{"compound": "Li3Pd2Be13", "space_group": "P-6m2", "method": "DFT-PBEsol", "formation energy per atom [eV per atom]": -0.15}
{"compound": "HfTa2O6", "space_group": "P42/mnm", "method": "DFT-r2SCAN", "formation energy per atom [eV per atom]": -3.09}
{"compound": "tantalum oxytribromide", "space_group": "C2/m", "method": "r²SCAN+rVV10", "formation energy per atom [eV per atom]": -1.65}
{"compound": "Cd2PI", "space_group": "Pna21", "method": "r²SCAN+rVV10", "formation energy per atom [eV per atom]": -0.35}
{"compound": "Sr4PtBi2", "space_group": "I-42d", "method": "r²SCAN+rVV10", "formation energy per atom [eV per atom]": -0.97}
{"compound": "tetragonal InTe", "space_group": "I4/mcm", "method": "r²SCAN+rVV10", "formation energy per atom [eV per atom]": -0.37, "measured": "formation enthalpy -17.2 kcal/mol (298 K)"}
{"compound": "Th2CBr2", "space_group": "R-3m", "method": "r²SCAN+rVV10", "formation energy per atom [eV per atom]": -1.39}
{"compound": "FeNi2Pt", "space_group": "P4/mmm", "method": "DFT-r2SCAN", "formation energy per atom [eV per atom]": -0.24}
{"compound": "Ti2Ta2O9", "space_group": "C2/m", "method": "DFT-r2SCAN", "formation energy per atom [eV per atom]": -3.16}
{"compound": "Rb10Cu2Cd3Sn3Sb2", "space_group": "Cmcm", "method": "DFT-r2SCAN", "formation energy per atom [eV per atom]": -0.30}
{"compound": "Mo4Ge3Si", "space_group": "R3", "method": "DFT-r2SCAN", "formation energy per atom [eV per atom]": -0.13}
{"compound": "YTiGe", "space_group": "I4/mmm", "method": "DFT (LDA)", "formation energy per atom [eV per atom]": -0.73}